Simulation summary

At the rev-vdW-DF2 on r²SCAN+rVV10 geometries level, atomic boron (one atom) on a free-standing pristine two-layer sheet of hexagonal SiO2 (remark: barely checked against measurements) shows an adsorption energy at the most favorable site (isolated-atom reference, positive if exothermic) of 0.36 eV.
According to RPBE on rescaled r²SCAN geometries, the Mo-N pair (Mo on Cu's site and interstitial N) in Cu (space group Fm-3m) (108-site supercell, 4.10 Å apart, sharing 1 host neighbour, N beside 6 Cu) (remark: not checked against measurements) has a binding energy (positive for attraction) of 0.063 eV.
According to rev-vdW-DF2 on r²SCAN+rVV10 geometries, single Re adatom on a free-standing pristine 1T-HfS2 monolayer (remark: the same calculation in r2SCAN+rVV10 missed its lab check; may not be converged; a second code binds it more weakly) has an adsorption energy at the most stable site, relative to the isolated atom (positive = bound) of 4.29 eV and a transition-state energy relative to the isolated atom, for passage through the sheet of -2.61 eV.
At the PBEsol on rescaled r²SCAN geometries level, a pair of N atoms occupying interstitial sites in Ir (space group #225) (supercell size: 108 sites) (remark: not checked against measurements; the interaction reaches far, so further shells and periodic images may matter) shows a binding energy of the lowest-energy configuration found (positive = attractive) of 0.301 eV.
At the rev-vdW-DF2 on r²SCAN+rVV10 geometries level, one titanium atom on an unsupported 1H-WS2 monolayer with two neighbouring sulfur vacancies on the upper side (remark: the same calculation in r2SCAN+rVV10 missed its lab check) shows an adsorption energy at the most stable site, relative to the isolated atom (positive = bound) of 5.39 eV, a transition-state energy relative to the isolated atom, for passage through the sheet of -1.51 eV, an energy relative to an adatom on the pristine sheet at its deepest site of -3.23 eV and a transition-state energy for passing through the sheet, relative to an adatom on the pristine sheet of 0.66 eV.
At the r²SCAN+rVV10 level, one Al atom on free-standing single-layer trigonal-prismatic (1H) MoS2 with one top-face S vacancy, at 2% biaxial tensile strain (remark: this method missed its lab check) shows an adsorption energy at the most stable site, relative to the isolated atom (positive = bound) of 3.19 eV, a transition-state energy relative to the isolated atom, for passage through the sheet of -0.04 eV, a ΔE at the most stable site vs. bulk Al of 0.55 eV, a formation energy of the pass-through transition state, referenced to bulk Al of 3.69 eV, an energy relative to an adatom on the pristine sheet at its deepest site of -1.30 eV and a transition-state energy for passing through the sheet, relative to an adatom on the pristine sheet of 1.85 eV.
At the RPBE on r²SCAN+rVV10 geometries level, single Ta adatom on a free-standing pristine 1T-TiS2 monolayer (remark: the same calculation in r2SCAN+rVV10 missed its lab check; a lower state that displaces an atom of the sheet isn't counted) shows an adsorption energy at the most stable site, relative to the isolated atom (positive = bound) of 6.93 eV.
At the RPBE on r²SCAN+rVV10 geometries level, a single W atom on free-standing graphene with an N-doped divacancy (4 rim C atoms replaced by N) (remark: the same calculation in r2SCAN+rVV10 missed its lab check) shows an adsorption energy at the most stable site, relative to the isolated atom (positive = bound) of 6.52 eV, a transition-state energy relative to the isolated atom, for passage through the sheet of -5.85 eV, an energy relative to an adatom on the pristine sheet at its deepest site of -6.47 eV and a transition-state energy for passing through the sheet, relative to an adatom on the pristine sheet of -5.80 eV.
At the rev-vdW-DF2 on r²SCAN+rVV10 geometries level, one Pb atom on free-standing graphene with a six-atom hole (one ring) whose 6 rim atoms are replaced by N (remark: the same calculation in r2SCAN+rVV10 missed its lab check) shows an adsorption energy at the most stable site, relative to the isolated atom (positive = bound) of 4.85 eV and an energy relative to an adatom on the pristine sheet at its deepest site of -4.38 eV.
At the r²SCAN+rVV10 level, an isolated Ta atom on suspended single-layer h-BN with a V_B defect whose 3 nearest-neighbour atoms are replaced by O (remark: this method missed its lab check) shows an adsorption energy at the most stable site, relative to the isolated atom (positive = bound) of 2.24 eV, a transition-state energy relative to the isolated atom, for passage through the sheet of -0.37 eV, a ΔE at the most stable site vs. bulk Ta of 6.07 eV, a formation energy of the pass-through transition state, referenced to bulk Ta of 7.93 eV, an energy relative to an adatom on the pristine sheet at its deepest site of -1.43 eV and a transition-state energy for passing through the sheet, relative to an adatom on the pristine sheet of 0.43 eV.
At the r²SCAN+rVV10 level, single Pd atom on unsupported 1H-phase WSe2 monolayer with one substitutional O at an upper-face Se site (remark: this method missed its lab check) shows an adsorption energy at the most stable site, relative to the isolated atom (positive = bound) of 2.27 eV, a transition-state energy relative to the isolated atom, for passage through the sheet of 1.36 eV, a ΔE at the most stable site vs. bulk Pd of 2.17 eV, a formation energy of the pass-through transition state, referenced to bulk Pd of 5.79 eV, an energy relative to an adatom on the pristine sheet at its deepest site of -0.01 eV and a transition-state energy for passing through the sheet, relative to an adatom on the pristine sheet of 3.61 eV.
At the RPBE on r²SCAN+rVV10 geometries level, Y adatom on substrate-free graphene with a nanopore of four missing atoms (one C and its three nearest neighbours) (remark: the same calculation in r2SCAN+rVV10 missed its lab check) shows an adsorption energy at the most stable site, relative to the isolated atom (positive = bound) of 4.16 eV, a transition-state energy relative to the isolated atom, for passage through the sheet of -3.55 eV, an energy relative to an adatom on the pristine sheet at its deepest site of -3.21 eV and a transition-state energy for passing through the sheet, relative to an adatom on the pristine sheet of -2.60 eV.
According to RPBE on r²SCAN+rVV10 geometries, Sc adatom on free-standing 1H-WSe2 monolayer with a W monovacancy (remark: the same calculation in r2SCAN+rVV10 missed its lab check) has an adsorption energy at the most stable site, relative to the isolated atom (positive = bound) of 8.96 eV, a transition-state energy relative to the isolated atom, for passage through the sheet of -4.54 eV, an energy relative to an adatom on the pristine sheet at its deepest site of -8.06 eV and a transition-state energy for passing through the sheet, relative to an adatom on the pristine sheet of -3.63 eV.
According to r²SCAN+rVV10, 1T-SnS2 monolayer, free-standing, with one top-side S point vacancy and one Li atom (remark: this method missed its lab check) has an adsorption energy at the most stable site, relative to the isolated atom (positive = bound) of 3.25 eV, a transition-state energy relative to the isolated atom, for passage through the sheet of -1.15 eV, a ΔE at the most stable site vs. bulk Li of -1.63 eV, a formation energy of the pass-through transition state, referenced to bulk Li of 0.47 eV, an energy relative to an adatom on the pristine sheet at its deepest site of -0.49 eV and a transition-state energy for passing through the sheet, relative to an adatom on the pristine sheet of 1.61 eV.
At the r²SCAN+rVV10 level, one Li atom on free-standing monolayer 1T-ZrS2 with one S vacancy in the upper face (remark: this method missed its lab check) shows an adsorption energy at the most stable site, relative to the isolated atom (positive = bound) of 2.99 eV, a transition-state energy relative to the isolated atom, for passage through the sheet of -0.78 eV, a ΔE at the most stable site vs. bulk Li of -1.37 eV, a formation energy of the pass-through transition state, referenced to bulk Li of 0.84 eV, an energy relative to an adatom on the pristine sheet at its deepest site of 0.08 eV and a transition-state energy for passing through the sheet, relative to an adatom on the pristine sheet of 2.29 eV.
According to rev-vdW-DF2 on r²SCAN+rVV10 geometries, a single Rh atom on unsupported pristine single-layer graphene at 6% equibiaxial tensile strain (remark: the same calculation in r2SCAN+rVV10 missed its lab check) has an adsorption energy at the most stable site, relative to the isolated atom (positive = bound) of 2.38 eV and a transition-state energy relative to the isolated atom, for passage through the sheet of 1.57 eV.
At the RPBE on r²SCAN+rVV10 geometries level, isolated Cu atom on free-standing monolayer 1H-MoS2 containing a tilt grain boundary of misorientation angle 21.8° made of 5- and 7-membered rings with S-S homoelemental bonds (remark: the same calculation in r2SCAN+rVV10 missed its lab check) shows an adsorption energy at the most stable site, relative to the isolated atom (positive = bound) of 2.34 eV, a transition-state energy relative to the isolated atom, for passage through the sheet of -2.02 eV, an energy relative to an adatom on the pristine sheet at its deepest site of -1.56 eV and a transition-state energy for passing through the sheet, relative to an adatom on the pristine sheet of -1.24 eV.
At the RPBE on r²SCAN+rVV10 geometries level, a single In atom on free-standing graphene with an N-doped divacancy (4 rim C atoms replaced by N) (remark: the same calculation in r2SCAN+rVV10 missed its lab check) shows an adsorption energy at the most stable site, relative to the isolated atom (positive = bound) of 2.89 eV, a transition-state energy relative to the isolated atom, for passage through the sheet of -1.23 eV, an energy relative to an adatom on the pristine sheet at its deepest site of -2.52 eV and a transition-state energy for passing through the sheet, relative to an adatom on the pristine sheet of -0.86 eV.
At the RPBE on rescaled r²SCAN geometries level, the In-Zn pair (In on Ag's site and Zn on Ag's site) in Ag (space group Fm-3m) (108-site supercell, 5.03 Å apart, on lattice sites 5.03 Å apart, sharing 2 host neighbours) (remark: the same calculation in r2SCAN missed its lab check on indium's pairs in Cu and Ag) shows a binding energy (positive for attraction) of 0.015 eV.
According to rev-vdW-DF2 on r²SCAN+rVV10 geometries, one Na adatom on free-standing graphene with a V2(H)4 divacancy, i.e. one H bonded to each of the 4 rim atoms (remark: the same calculation in r2SCAN+rVV10 missed its lab check) has an adsorption energy at the most stable site, relative to the isolated atom (positive = bound) of 0.80 eV, a transition-state energy relative to the isolated atom, for passage through the sheet of 1.10 eV, an energy relative to an adatom on the pristine sheet at its deepest site of -0.09 eV and a transition-state energy for passing through the sheet, relative to an adatom on the pristine sheet of 1.81 eV.
At the HSE06+rVV10 on r²SCAN+rVV10 geometries level, Nb single atom + V_Se(top) + V_Se(bottom), same column, in free-standing 1H-MoSe2 monolayer (remark: the same calculation in r2SCAN+rVV10 missed its lab check) shows an adsorption energy at the most stable site, relative to the isolated atom (positive = bound) of 5.92 eV, a transition-state energy relative to the isolated atom, for passage through the sheet of -3.89 eV, an energy relative to an adatom on the pristine sheet at its deepest site of -3.65 eV and a transition-state energy for passing through the sheet, relative to an adatom on the pristine sheet of -1.62 eV.
At the RPBE on r²SCAN+rVV10 geometries level, Al adatom on free-standing 1H-WSe2 monolayer with a W monovacancy (remark: the same calculation in r2SCAN+rVV10 missed its lab check) shows an adsorption energy at the most stable site, relative to the isolated atom (positive = bound) of 5.74 eV and an energy relative to an adatom on the pristine sheet at its deepest site of -5.36 eV.
According to HSE06+rVV10 on r²SCAN+rVV10 geometries, a single Ag adatom on free-standing pristine monolayer 1H-MoS2 under 6% biaxial tensile strain (remark: the same calculation in r2SCAN+rVV10 missed its lab check) has an adsorption energy at the most stable site, relative to the isolated atom (positive = bound) of 1.58 eV and a transition-state energy relative to the isolated atom, for passage through the sheet of 0.74 eV.
According to RPBE on rescaled r²SCAN geometries, the Mn_Al–Mn_Al defect pair in Al (space group #225) (108-site supercell, 3.96 Å apart, on lattice sites 3.99 Å apart, sharing 4 host neighbours, parallel moments) (remark: the same calculation in r2SCAN missed its lab check on indium's pairs in Cu and Ag; takes r2SCAN's k-mesh correction, which is too large for this functional; may not be converged with the k-mesh) has a binding energy (positive for attraction) of 0.035 eV.
According to HSE06+rVV10 on r²SCAN+rVV10 geometries, one Ga atom on free-standing monolayer 1T-PtSe2 with one Se vacancy in the upper face (remark: the same calculation in r2SCAN+rVV10 missed its lab check; may not be converged) has an adsorption energy at the most stable site, relative to the isolated atom (positive = bound) of 3.92 eV, a transition-state energy relative to the isolated atom, for passage through the sheet of -1.92 eV, an energy relative to an adatom on the pristine sheet at its deepest site of -2.20 eV and a transition-state energy for passing through the sheet, relative to an adatom on the pristine sheet of -0.20 eV.
At the rev-vdW-DF2 on r²SCAN+rVV10 geometries level, one platinum atom on an unsupported hexagonal BN monolayer with a 21.8° tilt boundary of five- and seven-membered rings, with B-B bonds (remark: the same calculation in r2SCAN+rVV10 missed its lab check) shows an adsorption energy at the most stable site, relative to the isolated atom (positive = bound) of 3.77 eV, a transition-state energy relative to the isolated atom, for passage through the sheet of -0.45 eV, an energy relative to an adatom on the pristine sheet at its deepest site of -1.98 eV and a transition-state energy for passing through the sheet, relative to an adatom on the pristine sheet of 1.33 eV.
At the RPBE on r²SCAN+rVV10 geometries level, one Mg atom on free-standing monolayer 1T-PtSe2 with two Se vacancies, one in each face and as close as they can be (remark: the same calculation in r2SCAN+rVV10 missed its lab check) shows an adsorption energy at the most stable site, relative to the isolated atom (positive = bound) of 2.32 eV, a transition-state energy relative to the isolated atom, for passage through the sheet of -1.24 eV, an energy relative to an adatom on the pristine sheet at its deepest site of -1.98 eV and a transition-state energy for passing through the sheet, relative to an adatom on the pristine sheet of -0.90 eV.
At the r2SCAN level, the O–O complex, with each O sitting off-centre in its own Ni vacancy, in NiAl (space group #221) (CsCl-type host, 108 lattice sites per supercell, solutes separated by 2.36 Å and their sites by 2.86 Å, 2 host atoms adjacent to both, one O surrounded by 4 Al, its partner by 4 Al and 1 Ni) (remark: not checked against measurements; may include binding to the vacancy beside O; the interaction reaches far, so further shells and periodic images may matter) shows a binding energy (positive for attraction) of 0.827 eV.
According to r²SCAN+rVV10, Ir adatom on free-standing 1H-WS2 monolayer with a W monovacancy (remark: this method missed its lab check) has an adsorption energy at the most stable site, relative to the isolated atom (positive = bound) of 10.20 eV, a ΔE at the most stable site vs. bulk Ir of -2.62 eV and an energy relative to an adatom on the pristine sheet at its deepest site of -7.40 eV.
According to rev-vdW-DF2 on r²SCAN+rVV10 geometries, one Y atom on free-standing pristine monolayer 1H-MoTe2 (remark: the same calculation in r2SCAN+rVV10 missed its lab check) has an adsorption energy at the most stable site, relative to the isolated atom (positive = bound) of 3.03 eV and a transition-state energy relative to the isolated atom, for passage through the sheet of -0.81 eV.
According to rev-vdW-DF2 on r²SCAN+rVV10 geometries, lone lithium atom on a free-standing one-layer 1H-MoS2 membrane with a small pore of two neighbouring missing S columns (remark: the same calculation in r2SCAN+rVV10 missed its lab check) has an adsorption energy at the most stable site, relative to the isolated atom (positive = bound) of 2.79 eV, a transition-state energy relative to the isolated atom, for passage through the sheet of -0.26 eV, an energy relative to an adatom on the pristine sheet at its deepest site of -1.06 eV and a transition-state energy for passing through the sheet, relative to an adatom on the pristine sheet of 1.46 eV.
According to r²SCAN+rVV10 on rev-vdW-DF2 geometries, Ga adatom on free-standing 1H-TaS2 monolayer with a Ta monovacancy (remark: this method missed its lab check; noisy, as this method makes the sheet falsely magnetic) has an adsorption energy at the most stable site, relative to the isolated atom (positive = bound) of 5.80 eV, a transition-state energy relative to the isolated atom, for passage through the sheet of -3.17 eV, an energy relative to an adatom on the pristine sheet at its deepest site of -2.74 eV and a transition-state energy for passing through the sheet, relative to an adatom on the pristine sheet of -0.11 eV.